{"compound": "Y₂Co₂CIn₂", "space_group": "No. 12", "system": "at 10 gigapascals", "method": "r²SCAN", "density of states N(E) averaged over approximately EF ± 0.2 eV [states/eV per atom]": 0.562}
{"compound": "Mg2ScPd3", "space_group": "P4/mmm", "method": "BLYP", "density of states N(E) averaged over approximately EF ± 0.2 eV [states/eV per atom]": 0.451}